[PBEsol (partly with r2SCAN force constants) + T-matrix and Boltzmann transport] 4H-SiC (P63mc, No. 186), barium replacing silicon, 4H polytype, quasi-cubic (k) Si site, charge -2, no free-carrier scattering, 1e20 defects/cm³, averaged over directions (remark: the same calculation in r2SCAN missed its lab check on dopants that give free carriers; the defect's scattering is probably a little low; from a small supercell, whose images affect the defect strongly): lattice thermal conductivity at 300 K (free paths limited by boundaries to 20 nm) = 23.0 W/(m K), lattice thermal conductivity at 300 K (free paths limited by boundaries to 100 nm) = 46.2 W/(m K), lattice thermal conductivity at 300 K (free paths limited by boundaries to 1000 nm) = 69.6 W/(m K)